DFT results

Crystal & Space group & Case & Method & Density of states within about 0.2 eV of the Fermi level [states/eV per atom] & Energy relative to the unstrained cell [meV/atom] & Shear stress [GPa] \\
\hline
Rh4Cu2In2BC & I4/mmm, tetragonal & +2.25% shear strain between [110] and [001] & DFT-HSE06 & 0.184 & 0.659 & 0.711 \\